Simulation summary

With r2SCAN meta-GGA, we obtain for Hf2TiIr2In3 [Amm2] a real part of the relative permittivity at 633 nm of 1.5 and an imaginary part of the dielectric function at 633 nm of 29.
Calculations on Sr2NiIrAl4 [Amm2] with r2SCAN meta-GGA yield a real part of the relative permittivity at 633 nm of -4.2 and an imaginary part of the dielectric function at 633 nm of 10.
Calculations on Sc2PtAl [P4/mmm] with r2SCAN meta-GGA yield a real part of the relative permittivity at 633 nm of -2.5 and an imaginary part of the dielectric function at 633 nm of 19.
With r2SCAN meta-GGA, we obtain for cubic Laves phase TaCr2 a real part of the relative permittivity at 633 nm of 13 and an imaginary part of the dielectric function at 633 nm of 49.
With r2SCAN meta-GGA, we obtain for Au3In2Sn [Immm] a real part of the relative permittivity at 633 nm of -31 and an imaginary part of the dielectric function at 633 nm of 21.
Calculations on SrPtGa3 [Cmcm] with r2SCAN meta-GGA yield a real part of the relative permittivity at 633 nm of -7.3 and an imaginary part of the dielectric function at 633 nm of 23.
Calculations on Y2NiPd [P21/m] with r2SCAN meta-GGA yield a real part of the relative permittivity at 633 nm of -4.4 and an imaginary part of the dielectric function at 633 nm of 18.
With r2SCAN meta-GGA, we obtain for CaIrAl6 [P4/mmm] a real part of the relative permittivity at 633 nm of -0.26 and an imaginary part of the dielectric function at 633 nm of 11.
Calculations on Pd3Au [I4/mmm] with r2SCAN meta-GGA yield a real part of the relative permittivity at 633 nm of -13 and an imaginary part of the dielectric function at 633 nm of 18.
With r2SCAN+rVV10, we obtain for AgTe2S4 [C2/m] a real part of the relative permittivity at 633 nm of 15 and an imaginary part of the dielectric function at 633 nm of 15.
Calculations on GaSn2Bi [P4/mmm] with r2SCAN+rVV10 yield a real part of the relative permittivity at 633 nm of -30 and an imaginary part of the dielectric function at 633 nm of 24.
With r2SCAN meta-GGA, we obtain for TiSb2 [C2/m] a real part of the relative permittivity at 633 nm of 9.8 and an imaginary part of the dielectric function at 633 nm of 21.
Calculations on Sc2RhPt3Si4 [P-4m2] with r2SCAN meta-GGA yield a real part of the relative permittivity at 633 nm of 3.7 and an imaginary part of the dielectric function at 633 nm of 15.
Calculations on Mo2Ni [I4/mmm] with r2SCAN meta-GGA yield a real part of the relative permittivity at 633 nm of -5.7 and an imaginary part of the dielectric function at 633 nm of 35.
Calculations on ZrMoSi [Pmmn] with r2SCAN meta-GGA yield a real part of the relative permittivity at 633 nm of 4.9 and an imaginary part of the dielectric function at 633 nm of 24.
Calculations on Pd4Au3Bi2 [C2/m] with r2SCAN meta-GGA yield a real part of the relative permittivity at 633 nm of -5.7 and an imaginary part of the dielectric function at 633 nm of 18.
With r2SCAN meta-GGA, we obtain for GaAlGe [F-43m] a real part of the relative permittivity at 633 nm of -39 and an imaginary part of the dielectric function at 633 nm of 19.
Calculations on Ti2Pd6Pt [C2/m] with r2SCAN meta-GGA yield a real part of the relative permittivity at 633 nm of 12 and an imaginary part of the dielectric function at 633 nm of 38.
Calculations on Au2Zn3Sn2 [P63/mmc] with r2SCAN meta-GGA yield a real part of the relative permittivity at 633 nm of -15 and an imaginary part of the dielectric function at 633 nm of 33.
Calculations on Hf2SbAs [P63/mmc] with r2SCAN meta-GGA yield a real part of the relative permittivity at 633 nm of 4.6 and an imaginary part of the dielectric function at 633 nm of 16.
Calculations on Zr2Ru5B2P [P4/mbm] with r2SCAN meta-GGA yield a real part of the relative permittivity at 633 nm of 19 and an imaginary part of the dielectric function at 633 nm of 25.
With r2SCAN meta-GGA, we obtain for ThSi2 [I41/amd] a real part of the relative permittivity at 633 nm of -14 and an imaginary part of the dielectric function at 633 nm of 17.
With r2SCAN meta-GGA, we obtain for NiPd3P2 [Ibam] a real part of the relative permittivity at 633 nm of -1.3 and an imaginary part of the dielectric function at 633 nm of 13.
Calculations on Hf6Al7 [R-3m] with r2SCAN meta-GGA yield a real part of the relative permittivity at 633 nm of -2.6 and an imaginary part of the dielectric function at 633 nm of 28.
Calculations on Ni3Cu4Zn2 [C2/m] with r2SCAN meta-GGA yield a real part of the relative permittivity at 633 nm of -7.6 and an imaginary part of the dielectric function at 633 nm of 17.
Calculations on Ho5Au2Bi [I4/mcm] with r2SCAN meta-GGA yield a real part of the relative permittivity at 633 nm of -2.5 and an imaginary part of the dielectric function at 633 nm of 13.
With r2SCAN+rVV10, we obtain for Y5GaTe4 [I4/m] a real part of the relative permittivity at 633 nm of 3.6 and an imaginary part of the dielectric function at 633 nm of 8.4.
Calculations on CsUSeS [R3m] with r2SCAN+rVV10 yield a real part of the relative permittivity at 633 nm of 3.6 and an imaginary part of the dielectric function at 633 nm of 1.2.
With r2SCAN meta-GGA, we obtain for Hf3PtCu2Zn3 [P-62m] a real part of the relative permittivity at 633 nm of 9.8 and an imaginary part of the dielectric function at 633 nm of 27.
Calculations on AgAuZn4 [C2/m] with r2SCAN meta-GGA yield a real part of the relative permittivity at 633 nm of -16 and an imaginary part of the dielectric function at 633 nm of 19.
Calculations on PdPtCu2 [Fm-3m] with r2SCAN meta-GGA yield a real part of the relative permittivity at 633 nm of -8.9 and an imaginary part of the dielectric function at 633 nm of 21.
Calculations on CaCuGe [P63/mmc] with r2SCAN meta-GGA yield a real part of the relative permittivity at 633 nm of 0.53 and an imaginary part of the dielectric function at 633 nm of 15.